- Ca5P8 (space group C2/m): r2SCAN E_f -1.08 eV per atom
- Al1 As1 In1 P1 (space group P3m1, No. 156): r2SCAN E_f -0.51 eV per atom